PBEsol, with HSE06's band energies gives CaHgO2 [R-3m] (remark: not converged) a τ_m (electrons) of 19 fs, a μ_e (best axis, full e–ph matrix elements) of 68 cm²/(V s), a μ_n in the basal plane of a hexagonal, trigonal or tetragonal structure of 68 cm²/(V s), an electron weighted mobility μ_w (mobility × DOS mass^(3/2)) of 180 cm²/(V s) and an electron mobility along the c axis of a tetragonal, trigonal or hexagonal crystal of 14 cm²/(V s).
PBEsol, with HSE06's band energies gives rhombohedral Ca2PI [No. 166] (remark: not converged) a τ_m (electrons) of 15 fs, a μ_e (best axis, full e–ph matrix elements) of 59 cm²/(V s), a μ_n in the basal plane of a hexagonal, trigonal or tetragonal structure of 59 cm²/(V s), an electron weighted mobility μ_w (mobility × DOS mass^(3/2)) of 66 cm²/(V s) and an electron mobility along the c axis of a tetragonal, trigonal or hexagonal crystal of 53 cm²/(V s).